Simulation summary

crystal; system; functional; remark; Fermi level above the amorphous La2O3 VBM at which charge states 0 and -1 have equal formation energy [eV]
interstitial H near the interface of amorphous La2O3 on amorphous HfO2; 2.6 Å into the amorphous HfO2 from interface 1, bonded to 1 O at charge +1, bonded to 1 Hf + 2 La at charge -1; TASK; "one site in one model; a metastable level in HSE06; the H stays a proton, with its electrons on the stack's own atoms; a charge may be bound only by the small cell; its depth differs with its charge; the same calculation in HSE06 missed its lab check"; 1.00